DFT results

- Y4IrAg3 [R-3m]: r2SCAN imaginary part of the interband dielectric function at 0.5 eV 62, imaginary part of the interband dielectric function at 0.75 eV 40, imaginary part of the interband dielectric function at 1 eV 22, imaginary part of the interband dielectric function at 1.25 eV 14, imaginary part of the interband dielectric function at 1.5 eV 12, imaginary part of the interband dielectric function at 2 eV 7.9
- Mg2Zr3TaN6 [C2/m]: r2SCAN imaginary part of the interband dielectric function at 3 eV 3.8, imaginary part of the interband dielectric function at 5 eV 4.0
- Ba2Cu3P4 [Ibam]: r2SCAN imaginary part of the interband dielectric function at 3 eV 11, imaginary part of the interband dielectric function at 5 eV 8.2
- tetragonal La5InAl4 [P4/mmm, #123]: r2SCAN imaginary part of the interband dielectric function at 3 eV 9.9, imaginary part of the interband dielectric function at 5 eV 4.8
- Ruddlesden–Popper Sr4Ru3O10 [Cmce, #64]: r2SCAN imaginary part of the interband dielectric function at 3 eV 4.1, imaginary part of the interband dielectric function at 5 eV 2.8
- MgTa2Ru5B2 [P4/mbm]: r2SCAN imaginary part of the interband dielectric function at 3 eV 23, imaginary part of the interband dielectric function at 5 eV 12
- orthorhombic BaYbMgAs2 [Cmc21, #36]: r2SCAN+rVV10 imaginary part of the interband dielectric function at 0.5 eV 9.6, imaginary part of the interband dielectric function at 0.75 eV 7.1, imaginary part of the interband dielectric function at 1 eV 4.3, imaginary part of the interband dielectric function at 1.25 eV 2.6, imaginary part of the interband dielectric function at 1.5 eV 2.6, imaginary part of the interband dielectric function at 2 eV 2.5
- monoclinic Pt8Al2Ge [C2/m, #12]: r2SCAN imaginary part of the interband dielectric function at 0.5 eV 82, imaginary part of the interband dielectric function at 0.75 eV 54, imaginary part of the interband dielectric function at 1 eV 44, imaginary part of the interband dielectric function at 1.25 eV 36, imaginary part of the interband dielectric function at 1.5 eV 30, imaginary part of the interband dielectric function at 2 eV 21
- tetragonal ScTiRh [P4/nmm, #129]: r2SCAN imaginary part of the interband dielectric function at 3 eV 12, imaginary part of the interband dielectric function at 5 eV 9.9
- antiperovskite Mn3SnN [Pm-3m]: r2SCAN imaginary part of the interband dielectric function at 3 eV 12, imaginary part of the interband dielectric function at 5 eV 6.7
- tetragonal Sr2AuGa7 [P4mm, #99]: r2SCAN imaginary part of the interband dielectric function at 3 eV 17, imaginary part of the interband dielectric function at 5 eV 5.5
- hexagonal Y3RuAl3Si2 [P-62m, #189]: r2SCAN imaginary part of the interband dielectric function at 3 eV 19, imaginary part of the interband dielectric function at 5 eV 9.4
- monoclinic Sr3AuIn [C2/m, #12]: r2SCAN imaginary part of the interband dielectric function at 0.5 eV 62, imaginary part of the interband dielectric function at 0.75 eV 43, imaginary part of the interband dielectric function at 1 eV 34, imaginary part of the interband dielectric function at 1.25 eV 22, imaginary part of the interband dielectric function at 1.5 eV 18, imaginary part of the interband dielectric function at 2 eV 10
- YMgInGa [Pmmm]: r2SCAN imaginary part of the interband dielectric function at 3 eV 10, imaginary part of the interband dielectric function at 5 eV 8.2
- monoclinic Ca2Os3B5 [C2, #5]: r2SCAN imaginary part of the interband dielectric function at 3 eV 11, imaginary part of the interband dielectric function at 5 eV 9.6
- Ru2Rh5Pt2 [P-1]: r2SCAN imaginary part of the interband dielectric function at 0.5 eV 294, imaginary part of the interband dielectric function at 0.75 eV 142, imaginary part of the interband dielectric function at 1 eV 85, imaginary part of the interband dielectric function at 1.25 eV 64, imaginary part of the interband dielectric function at 1.5 eV 52, imaginary part of the interband dielectric function at 2 eV 33
- HoRh3C [Pm-3m]: r2SCAN imaginary part of the interband dielectric function at 3 eV 17, imaginary part of the interband dielectric function at 5 eV 12
- PdPt2Zn8 [Immm]: r2SCAN imaginary part of the interband dielectric function at 3 eV 9.1, imaginary part of the interband dielectric function at 5 eV 6.6
- trigonal LaAl2Ge2 [P-3m1, #164]: r2SCAN imaginary part of the interband dielectric function at 0.5 eV 7.2, imaginary part of the interband dielectric function at 0.75 eV 20, imaginary part of the interband dielectric function at 1 eV 15, imaginary part of the interband dielectric function at 1.25 eV 11, imaginary part of the interband dielectric function at 1.5 eV 7.7, imaginary part of the interband dielectric function at 2 eV 14
- tetragonal MgZr4Ru5 [P4/mmm, #123]: r2SCAN imaginary part of the interband dielectric function at 3 eV 20, imaginary part of the interband dielectric function at 5 eV 13
- rhombohedral MgFe3Rh4 [R-3m, #166]: r2SCAN imaginary part of the interband dielectric function at 3 eV 20, imaginary part of the interband dielectric function at 5 eV 5.9
- hexagonal Nb4ZnC2As [P-6m2, #187]: r2SCAN imaginary part of the interband dielectric function at 0.5 eV 45, imaginary part of the interband dielectric function at 0.75 eV 48, imaginary part of the interband dielectric function at 1 eV 43, imaginary part of the interband dielectric function at 1.25 eV 30, imaginary part of the interband dielectric function at 1.5 eV 29, imaginary part of the interband dielectric function at 2 eV 20
- Rh5Zn2Al [I4/mmm]: r2SCAN imaginary part of the interband dielectric function at 3 eV 13, imaginary part of the interband dielectric function at 5 eV 6.2
- orthorhombic Ba2CaAl2Ge2 [Immm, #71]: r2SCAN imaginary part of the interband dielectric function at 0.5 eV 6.5, imaginary part of the interband dielectric function at 0.75 eV 9.9, imaginary part of the interband dielectric function at 1 eV 10, imaginary part of the interband dielectric function at 1.25 eV 13, imaginary part of the interband dielectric function at 1.5 eV 13, imaginary part of the interband dielectric function at 2 eV 17